Computed values

Calculations on the gas-phase reaction InH3 → InH + H2 with transition-state theory on ωB97M(2)//PBE0-D3(BJ) (remark: not checked against measurements) yield a lg(k∞/s⁻¹) at T = 200 °C of -11.9, a lg(k∞/s⁻¹) at T = 300 °C of -7.4 and a lg(k∞/s⁻¹) at T = 400 °C of -4.2.
Calculations on the gas-phase dissociative electron attachment e⁻ + RuH(PF3)2 → RuH(PF3)⁻ + PF3 with B2GP-PLYP-D3(BJ)//ωB97X-D3(BJ) (remark: not checked against measurements) yield a thermochemical reaction threshold ΔE(0 K) of 0.47 eV.
With r2SCAN+rVV10, we obtain for the reaction HfCl4 → HfCl3* + Cl* at a full inhibitor layer of acetylacetone (enol) (bound by Hacac → C5H7O2* + ½ H2; 2.5 per nm²), less one molecule per cell, on bare Ru(0001) (1.57 nm² cell) a dTS(Hf–Cl), reacting atoms of 3.09 Å, a dTS(Hf–Ru), reacting atoms of 2.72 Å and a dTS(Cl–Ru), reacting atoms of 3.38 Å.
Calculations on the Σ27 (115)[1-10] symmetric tilt grain boundary in rock-salt TiN with LAK + Landauer transport (remark: the same calculation in r2SCAN missed its lab check on pure metals' clean boundaries) yield a specific resistance of 2.25 fΩ m², an average probability of electron reflection of 72.8 % and a Landauer G/A of 0.3231 ×10¹⁵ S/m².
Calculations on an O atom (bonded to 3 Ga; 3.73 Å from the defect) at an O vacancy (charge +2; the missing O was bonded to 3 Ga; nearest metals Ga at 2.0 Å, Ga at 2.1 Å, Ga at 2.7 Å, Ga at 3.0 Å and Ga at 3.0 Å) in Ga₂O₃ in the amorphous state with LAK on r2SCAN geometries (remark: such values missed their lab check; a learned potential made the glass) yield a ¹⁷O QCC (C_Q) of -5.19 MHz.
Calculations on SiBr₂I₂ adsorbed on the Si-terminated C54 TiSi₂(111) surface with detailed balance with unit sticking on r2SCAN+rVV10//rev-vdW-DF2 (remark: the same calculation in rev-vdW-DF2 missed its lab check on binding energies) yield a log10 k_des(200 °C) in s⁻¹ of 11.3, a log10 k_des(300 °C) in s⁻¹ of 12.3 and a log10 k_des(400 °C) in s⁻¹ of 13.0.
With HSE06 on r2SCAN geometries, we obtain for an In atom (bonded to 5 O; 3.16 Å from the defect) at an O vacancy holding one H (charge +1; as H on metal; the missing O was bonded to 1 In, 1 Ga and 1 Zn; nearest metals Zn at 1.9 Å, In at 2.2 Å, Zn at 2.7 Å, Ga at 2.9 Å and In at 3.2 Å) in low-density non-crystalline InGaZnO₄ (mass density 5.24 g/cm³) (remark: such values missed their lab check, which had only other elements; a learned potential made the glass) a ¹¹⁵In quadrupolar coupling constant C_Q of 170 MHz.
Calculations on gaseous PFBr2⁻ (doublet, anion of: dibromofluorophosphine) with ωB97X-D3(BJ) yield a r(P-F) of 1.602 Å, a center–ligand internuclear distance R(P–Br) of 2.521 Å, a Br–P–Br angle of 179 deg and a bromine–phosphorus–fluorine angle of 89 deg.